crystal & symmetry & case & method & remark & result \\
\hline
AlHfBi & #129 & keeping the MgHfBi lattice & r2SCAN meta-GGA & - & softest optical mode frequency at q = 0 (negative if unstable) 53.52 1/cm \\
ordered Sc$_{3}$Al$_{0.5}$Ga$_{0.5}$Si$_{2}$ & #12 & - & HSE06 hybrid DFT & - & atomic volume 19 A^3/atom \\
TaPt$_{2}$Cu & #47 & - & EAM (force field) & without LO-TO splitting & maximum zone-center phonon frequency (no LO-TO splitting) 198 1/cm \\
ordered CsGaBr$_{1.5}$Cl$_{1.5}$ & #1 & - & DFT (PBEsol) & doubtful & average Cl nearest-neighbor distance 2.246 angstrom \\